At the LDA level, Mg5CdS6 in Cm, no. 8 (remark: doubtful: it includes the strain energy of another functional's geometry) shows a CdS–MgS mixing energy (F-43m endmembers as reference) of 0.163 meV per atom.